Computed values

formula  space group  functional  calculated least direct gap [eV]  calculated band gap with spin-orbit coupling [eV]  calculated least direct gap with spin-orbit coupling [eV]
Rb4LiI5  R-3m  HSE06  4.74  4.42  4.42